First-principles data

palladinite (PdO), +3% uniaxial deformation along [001]
functional: DFT-LDA
strain-induced change in total energy: 6.366 meV atom⁻¹
stress along the uniaxial loading direction (positive for tension): 5.753 GPa

Sc$_3$GaN [Pm$\bar{3}$m]
functional: MS1
cell volume per atom: 17.0 A^3/atom

YAlGa [P$\bar{6}$m2]
functional: HISS
density of states within about 0.2 eV of the Fermi energy: 0.368 states/eV per atom
⟨v$_F$⟩: 7.446 10⁵ m/s

Cu$_2$SnS$_3$ [Imm2], -1% (001) biaxial strain
functional: DFT (PBEsol)
frequency of the lowest Γ-point optical mode (negative values denote imaginary frequencies): 65.34 cm^-1

Ba2LaPt3Sn3 [R32]
functional: HSE06 hybrid DFT
formation energy per atom: -0.90 eV atom⁻¹

MgAg$_2$Te$_2$ [P$\bar{3}$m1]
functional: vdW-DF3-opt2
cell volume per atom: 25.1 A^3/atom

Zr3Ru2NiGa3 [P-62m]
functional: DFT (PBEsol)
density of states within about 0.2 eV of the Fermi energy: 0.620 states/eV per atom
shear modulus (VRH average): 67.41 GPa
Young's modulus E in the Hill approximation: 178.0 GPa
C11: 248.7 GPa
C12: 111.3 GPa
C13: 139.3 GPa

Mn$_3$Co$_4$Ge$_2$ [P$\bar{3}$m1]
functional: DFT (PBEsol)
formation energy per atom: -0.17 eV atom⁻¹